DFT results

At the RPBE ΔSCF on r2SCAN+rVV10 geometries level, a surface Ru atom (bonded to 6 Al and 4 Ru, and to Zr of the adsorbate; 0.2 Å below the adsorbate-free surface's top heavy atom) beside intact adsorbed ZrCl4 on bare RuAl (110) substrate (coverage 1.00 per nm²) (remark: its lab check passed, but had no case like this) shows a ΔBE(Ru 3d5/2) vs. the substrate peak of 0.27 eV.